Computed values

crystal, space group, case, method, remark, result
rutile SnO2, P42/mnm, "Ga on Sn's site next to Sb on Sn's site, charge +1, spin 1/2, about Cs symmetry, nucleus: Sb with 6 O at 1.97 to 2.01 Å, part of the defect, 4.88 Å from the atom with the most spin", HSE06, -, quadrupole coupling eQVzz/h of ¹²¹Sb 74.1 MHz; field-gradient asymmetry η 0.47; net spin on the atom (in its Voronoi cell) 0.000 electrons
germanium, -, "nearest-neighbor V_Ge–Sb_Ge pair, at the measured lattice, charge -1, spin 1, about C3v symmetry, nucleus: Sb with 3 Ge at 2.66 Å, part of the defect, 3.36 Å from the atom with the most spin", PBEsol on HSE06 geometries, the ground state is unsure; probably depends on the cell's size, quadrupole coupling eQVzz/h of ¹²¹Sb 65.7 MHz; net spin on the atom (in its Voronoi cell) 0.015 electrons
hexagonal lanthanum(III) oxide, -, "Sb_La defect, charge -1, spin 1/2, about Cs symmetry, nucleus: Sb with 3 O at 2.04 to 2.17 Å, part of the defect and with the most spin", r²SCAN on HSE06 geometries, this charge is never the stable one, quadrupole coupling eQVzz/h of ¹²¹Sb 571 MHz; net spin on the atom (in its Voronoi cell) 0.453 electrons
hafnon (hafnium(IV) silicate), -, "Sb_Hf defect, charge 0, spin 1/2, about D2d symmetry, nucleus: Sb with 8 O at 2.15 to 2.32 Å, part of the defect and with the most spin", r²SCAN on HSE06 geometries, this charge is never the stable one, quadrupole coupling eQVzz/h of ¹²¹Sb -45.8 MHz; net spin on the atom (in its Voronoi cell) 0.348 electrons